At the DFT-HSE06 level, the (110) surface of ScAlN2 in P4/mmm (8.6 Å film) shows an ionization potential of 4.2 eV. According to DFT-PBE, the (11-20) surface of MgPbSSe in R3m (6.1 Å film) has an ionization potential of 4.6 eV. According to HSE06@PBE, a sheet of Si2CO2 in I-4m2 (3 layers) has an ionization potential of 7.9 eV. According to PBE+D3(BJ), a freestanding sheet of Ge2CO2 in I-4m2, #119 (1-layer slab) has an ionization potential of 7.6 eV. At the DFT-HSE06 level, a freestanding sheet of antimony tritelluride in R-3m, #166 (1-layer slab) shows an ionization potential of 5.1 eV. According to DFT-PBEsol, a (110) thin film of cadmium telluride (≈14 Å thick, Te → S substitution at the outermost Te sites) has an ionization potential of 5.4 eV. According to HSE06@PBE, a freestanding sheet of α-magnesium dichloride in R-3m, #166 (4-layer-thick film) has an ionization potential of 9.0 eV. According to DFT-PBE, a Mg4SiGe(11-20) slab in R-3m, #166 (thickness t = 9.0 Å) has an ionization potential of 3.8 eV. At the DFT-PBE level, a monoclinic zirconium oxide(001) slab (thickness t = 10.6 Å) shows an ionization potential of 7.1 eV. At the HSE06@PBE level, a Na2BrF(110) slab in P4/mmm, #123 (thickness t = 11.2 Å) shows an ionization potential of 7.9 eV. At the DFT (LDA) level, the (11-20) surface of CuPt-ordered GaAlAs2 in R3m (6.0 Å film) shows an ionization potential of 5.4 eV. According to DFT (LDA), the (100) surface of Si2CN4 in Aea2 (13.8 Å film) has an ionization potential of 6.9 eV. At the DFT-r2SCAN level, a (10-10) thin film of zinc(II) selenide (≈10 Å thick, Se → Te substitution at the outermost Se sites) shows an ionization potential of 5.1 eV. According to rev-vdW-DF2, a sheet of WMoSe4 in C2/m (2 layers) has an ionization potential of 5.3 eV. According to r2SCAN+D3(BJ)-ATM, a BZO(100) slab in I4/mcm, #140 (thickness t = 9.0 Å) has an ionization potential of 6.1 eV. At the r2SCAN+rVV10 level, a freestanding sheet of Sb2SeTe2 in R-3m, #166 (3-layer-thick film) (remark: doubtful) shows an ionization potential of 4.6 eV. At the vdW-DF-cx level, an AlBN2(11-20) slab in P3m1, #156 (thickness t = 7.1 Å) shows an ionization potential of 5.0 eV. According to PBEsol+D3(BJ), V_{Te}^{×} (site 4 of 6) in a sheet of Bi3SbTe6 (supercell of 20 atoms) has an ionization potential of 4.6 eV. Experimentally, the (110) surface of AlSb (F-43m) has an ionisation energy of 5.15 eV (single crystal, (110) face, photoelectric threshold). At the DFT-r2SCAN level, a zinc-blende aluminum antimonide(110) slab (thickness t = 8.7 Å) shows an ionization potential of 5.1 eV. At the DFT-PBEsol level, a hafnium dioxide(001) slab in Pbca, #61 (thickness t = 15.3 Å) shows an ionization potential of 7.3 eV. At the HSE06@PBE level, a freestanding sheet of niobium oxide diiodide in C2, #5 (1-layer slab) shows an ionization potential of 5.5 eV. According to SCAN, a sheet of Sn2NBr has an ionization potential of 5.6 eV. At the rVV10 level, a sheet of Sn2PtS3Se3 in Cm (2 layers) (remark: doubtful) shows an ionization potential of 5.8 eV. According to DFT (LDA), a freestanding sheet of BiSbTe3 in R-3m, #166 (1-layer slab) has an ionization potential of 5.3 eV.